At the r2SCAN+rVV10//rev-vdW-DF2 level, Mo(CO)₆* on NH-precovered Mo(321), 10.8 NH nm⁻² (periodic surface cell of 1.67 square nanometres) (remark: the same calculation in rev-vdW-DF2 missed its lab check on clean surfaces) shows a chemisorption or physisorption energy (negative if bound) of -0.56 eV.